Simulation summary

[r²SCAN] Ta4Fe4Ru4Al3Sn (space group P-43m) (remark: the magnetic order is undecided): net magnetic moment = 0.03 μB/atom
[r2SCAN+rVV10] Cu₂PSe₄F (space group P2₁2₁2): net magnetic moment = 0.00 μB/atom
[r2SCAN+rVV10] PtSc2S4 (space group Immm): net magnetic moment = 0.00 μB/atom
[r²SCAN] Sc2TiAl (space group P3m1) (remark: the magnetic order is undecided): net magnetic moment = 0.15 μB/atom